We ran HSE06 on Mn_{Rh} in TiRhPtZn [I-4m2, #119] (12.5% Mn-doped) and found that its density of states N(E) averaged over approximately EF ± 0.4 eV is 0.304 states/eV per atom, its spin polarization near the Fermi level is 3.40 %, its cell spin magnetic moment is 3.018 μ_B and its largest single-site spin moment (m_max) is 4.167 μ_B.
We ran HSE12s on Nb_{Ti} in A15 Ti3Ir [Pm-3n, #223] (1-in-24 replacement) and found that its density of states N(E) averaged over approximately EF ± 0.4 eV is 0.880 states/eV per atom.
We ran LDA on MgCo4Sn6 [I-42m, #121] and found that its density of states N(E) averaged over approximately EF ± 0.4 eV is 0.456 states/eV per atom.
We ran r2SCAN+rVV10 on Bi_{Pt} (next to 1 S, 1 Se and 4 Te) in Pt4SSe4Te3 [P1, #1] (1-in-8 replacement) and found that its density of states N(E) averaged over approximately EF ± 0.4 eV is 0.237 states/eV per atom.